Q: What does r²SCAN give for a neutral O interstitial in Cd₆O₈Sn (space group No. 225) (30-atom cell)?
A: The maximum host-atom displacement is 1.101 angstrom.

Q: What does HSE06 give for a neutral O interstitial in Bi₂CaO₆Zr (space group No. 146) (30-atom cell)?
A: The maximum host-atom displacement is 0.481 angstrom.

Q: What does r²SCAN give for a neutral Zn interstitial in Ga₃InLa₂Zn₄ (space group No. 115) (30-atom cell)?
A: The maximum host-atom displacement is 1.115 angstrom.

Task: estimate the r²SCAN result for a neutral Ag interstitial in AgCaSi₂Zn (space group No. 119) (25-atom cell).
Answer: maximum host-atom displacement 0.498 angstrom

Task: estimate the r²SCAN result for a neutral P interstitial in Al₈As₇P (space group No. 146) (64-atom cell).
Answer: maximum host-atom displacement 0.752 angstrom

Q: What does r²SCAN give for a neutral Ag interstitial in AgAlO₂ (space group No. 122) (32-atom cell) (remark: doubtful: the result may have an error that comes from the set-up or the analysis)?
A: The maximum host-atom displacement is 2.515 angstrom.

Q: What does r²SCAN give for the neutral H interstitial in CY (space group No. 12) (24-atom cell)?
A: The maximum host-atom displacement is 0.096 angstrom.

Task: estimate the r²SCAN result for a neutral H interstitial in Ba₂HN (space group No. 160) (28-atom cell).
Answer: maximum host-atom displacement 0.194 angstrom